Computed values

PBEsol on HSE06 geometries predicts that In on Hf's site next to interstitial H in monoclinic HfO2 (P21/c) (charge +1, spin 1/2, about C1 symmetry, nucleus: Hf with 7 O at 2.05 to 2.27 Å, 2.11 Å from the atom with the most spin) (remark: the isotropic part lacks core polarization) has an isotropic hyperfine coupling constant of ¹⁷⁷Hf of -12.5 MHz and an axial part (A∥ − A_iso)/2 of the ¹⁷⁷Hf hyperfine tensor of -0.41 MHz.